Computed values

loss of one Cl atom from adsorbed MoOCl4 to the Mo(321) surface, leaving MoOCl3* and Cl*, at a hydrogen precoverage of 10.8 atoms per nm², cell cross-section 1.11 nm^2
functional: r2SCAN+rVV10//rev-vdW-DF2
remark: the same calculation in rev-vdW-DF2 missed its lab check on clean surfaces' barriers; it may split as it lands; the top lies below the separated reactants or products
reaction barrier measured from the adsorbed reactant: -0.02 eV

dissociation step *Ru(CO)3 → *Ru(CO)2 + *CO on the (10-15) facet of Ru
functional: r2SCAN+rVV10//rev-vdW-DF2
remark: the same calculation in rev-vdW-DF2 missed its lab check
reaction barrier measured from the adsorbed reactant: 0.05 eV